Calculated properties

* CuGaO2 grown at 700 °C (anion share 0.7, Cu share 1) with Mg at a doping level of 10^20.7 cm⁻³: r2SCAN log10 of the holes per cm³ 19.46, acceptor level 0.452 eV, log10 of the compensating charge per cm³ 12.95
* orthorhombic Ba2SiO4 [Pnma]: r2SCAN magnetic moment 0.0 μB/atom
* rhombohedral TmScS3 [R-3]: a learned potential, on slabs that it relaxed and DFT didn't mean surface energy of the equilibrium shape, from slabs that a learned potential relaxed and DFT didn't 0.69 J/m², share of the equilibrium shape on its main form of face, from slabs that a learned potential relaxed and DFT didn't 43 %, flatness of the equilibrium shape, from slabs that a learned potential relaxed and DFT didn't 1.68, elongation of the equilibrium shape, from slabs that a learned potential relaxed and DFT didn't 1, sphericity of the equilibrium shape, from slabs that a learned potential relaxed and DFT didn't 0.86
* orthorhombic NaSr2Pd2 [Immm]: r2SCAN volume 27 Å³/atom